WMo2S4Te2 (Cm), isolated sheet, 1 layer thick / HISS+SOC / electron band mass: 0.38 m_0